Task: estimate the r²SCAN result for tin-119 Mössbauer spectra of ZnSnF4 [C2/c].
Answer: isomer shift at Sn nuclei (CaSnO3 or SnO2 standard) 4.39 mm/s, QS(Sn) -0.59 mm/s, main component V_zz of the EFG tensor at Sn 6.72 ×10²¹ V/m² and η of the EFG at Sn 0.61